{"formula": "B2 Ge1 Mg1 O6", "sg": "R-3", "case": "[1-100], [0001] shear strain component = +1.5%", "xc": "HSE", "calculated direct band gap [eV]": 6.812, "hole conductivity effective mass (directional harmonic mean) [m_e]": 1.467, "strain energy [meV per atom]": 0.429, "τ [GPa]": 1.096}
{"formula": "In3 O7 V1", "sg": "R3m", "case": "under biaxial strain of +1% in the (0001) plane", "xc": "r²SCAN", "calculated direct band gap [eV]": 3.259}